Simulation summary

DFT-HSE06 gives the (110) surface of MoPt3 (Pmmm) (4.5 Å film) a DOS near EF (about ±0.2 eV) of 0.558 states/eV per atom.
DD-r2SCANH gives the neutral point defect V_{Cd} (site 3 of 3) in Cd3B2O6 (P-1, #2) (supercell of 44 atoms) a theoretical largest Eg near the Fermi energy of 2.166 eV, a theoretical energy gap between occupied and unoccupied states of 1.176 eV, a total spin magnetic moment of the cell of 2 Bohr magnetons and a largest on-site spin moment of 0.547 Bohr magnetons.
DFT-PBEsol predicts that the point defect Hf_{Zr} (6-fold site) in Sc2Zr3C4 (C2/m, #12) (1 of 9 replaced) has a substitution energy of -0.13 eV.
DFT-r2SCAN predicts that the FeCo5Ga6 (001) surface (Immm, #71) (d_slab = 12.0 Å) has a mean nearest-neighbour (NN) spacing of 2.429 Å, a slab thickness between the outermost nuclei of 10.34 Å and a minimum nearest-neighbour distance of 2.383 Å.
DFT-PBEsol gives the Cd2HgSe2Te (010) surface (Cm, #8) (d_slab = 11.0 Å) a specific surface energy of 0.26 J m-2.
DFT-PBEsol predicts that the point defect Pt_{Ir} in La2Ir3Ga (R-3m, #166) (1 of 12 replaced) has a DOS near EF (about ±0.4 eV) of 0.558 states/eV per atom.
HSE12s predicts that the HfNbInC (11-20) surface (P-3m1, #164) (d_slab = 8.1 Å) (remark: doubtful: it includes the strain energy of another functional's geometry) has a specific surface energy of 2.39 J m-2.
DFT-HSE06 gives MgFe2 (Fd-3m) a DOS near EF (about ±0.4 eV) of 0.507 states/eV per atom, a spin polarization near the Fermi level of -46.47 % and a largest on-site spin moment of 2.979 Bohr magnetons.
DFT-HSE06 predicts that CaFeNiSi2 (I-4m2) (remark: doubtful: it includes the strain energy of another functional's geometry) has a formation energy per atom of -0.30 eV/atom.
r2SCAN+D4 predicts that the neutral point defect V_{N} in InGa4NAs4 (R3m, #160) (supercell of 40 atoms) (remark: doubtful: the moment doesn't fit the electron count, so bands are partly filled on this k-mesh) has a total spin magnetic moment of the cell of 0.773 Bohr magnetons and a largest on-site spin moment of 0.025 Bohr magnetons.
DFT-PBEsol predicts that PtNiGe2 (P21/m, #11) has a formation energy per atom of -0.45 eV/atom.
r2SCAN+SOC gives the RuIr2Si2 (10-11) surface (P-3m1, #164) (d_slab = 11.4 Å) a theoretical energy band gap of 0.00 eV.
DFT-r2SCAN predicts that the point defect Al_{Ge} in Pd6Ge2As (P31m, #157) (1 of 12 replaced) has a lattice constant a of 6.774 Å, a unit-cell parameter c of 3.428 Å, an average nearest-neighbor distance at the 9-coordinate dopant site of 2.621 Å and a relative change in volume per atom of -0.006 %.
DFT-r2SCAN predicts that the point defect Ni_{Mn} (next to 8 Al and 4 Mn) in Mn5Al8 (R3m, #160) (1 of 10 replaced) (remark: doubtful) has a substitution energy of -0.44 eV.
r2SCAN-L gives AuSn4Sb (C2/c, #15) a DOS near EF (about ±0.4 eV) of 0.481 states/eV per atom.
r2SCAN+D3(BJ) gives the (10-11) surface of LaC8 (P6/mmm) (9.5 Å film) a specific surface energy of 1.69 J m-2.
rev-vdW-DF2 gives the point defect Cd_{Pd} in LaPd2Ge (Pnma, #62) (1 of 16 replaced) a DOS near EF (about ±0.4 eV) of 0.455 states/eV per atom.
DFT-HSE06 gives Mn2Ni4Zn3 (C2/m, #12) (remark: doubtful: it includes the strain energy of another functional's geometry) a formation energy per atom of -0.18 eV/atom.
r2SCAN+SOC predicts that LaIrPd (Imma) has a DOS near EF (about ±0.4 eV) of 0.640 states/eV per atom.
DFT-HSE06 predicts that the neutral point defect V_{W} (site 1 of 2) in TaW3Mo4 (Pmmm, #47) (supercell of 32 atoms) has a DOS near EF (about ±0.4 eV) of 0.453 states/eV per atom.
r2SCAN+D3(BJ) predicts that HfNbIn (I4mm, #107) has a DOS near EF (about ±0.2 eV) of 0.992 states/eV per atom and a ⟨vF⟩ of 2.453 10⁵ m/s.
DFT-PBEsol gives the point defect Cd_{In} (site 1 of 2) in In4BSb5 (Cm, #8) (1 of 12 replaced) a substitution energy of 0.32 eV.
DFT-r2SCAN gives the neutral point defect V_{Mg} (site 5 of 5) in Mg15Sc (P-6m2, #187) (scandium-rich, 48 atoms/cell) an energy of formation of 1.06 eV.
DFT-PBEsol predicts that Cs4RuO4 (C2/m, #12) has a Debye temperature from elastic constants of 171.9 K.